Calculated properties

Compound	Symmetry	System	Theory	Theoretical band gap Eg [eV]
Al3Ta3N8	Pm	+1.5% biaxial strain in the (001) plane	PBEsol	2.1